Computed values

A neutral Fe vacancy in FeRh3Zn2 (P-3m1) was studied in DFT (r2SCAN), where its change of the net moment by a vacancy equals 4.59 μB.
Within DFT (r2SCAN), a neutral Pt vacancy in Pt3Sn2 (Cmcm) is found to have a change of the net moment by a vacancy of 0.00 μB.